{"formula": "SrAcMnFeO6", "sg": "F-43m", "xc": "r²SCAN+U", "lead of parallel spins over the best other order [meV per magnetic atom]": 10}
{"formula": "monoclinic HgIn2Te4", "sg": "C2/m, #12", "xc": "r²SCAN+rVV10", "density [g/cm³]": 6.42, "energy above competing phases [meV/atom]": 57, "cohesive energy [eV/atom]": 2.61, "measured": "HgIn2Te4 (defect chalcopyrite, I-4): density 6.3 g/cm³ (structure assignment uncertain)"}